We ran r2SCAN+U on Cu3V2O8 (#166) and found that its energy lowering from the trial's own spin structure to the most stable one found, whether collinear or non-collinear is 0.5 meV per magnetic atom, its non-collinear energy gain ΔE at fixed cell and atomic positions is 0.7 meV per magnetic atom, its angle between the nearest non-collinear spins is 120 deg, its energy gain of noncollinear order over the lowest collinear state is 0.5 meV per magnetic atom, its stabilisation energy of non-coplanar magnetic order with respect to the lowest-energy planar or collinear order is 0.0 meV per magnetic atom and its energy gain of the most stable spin configuration, collinear or otherwise, over ferromagnetic alignment is 10 meV per magnetic atom.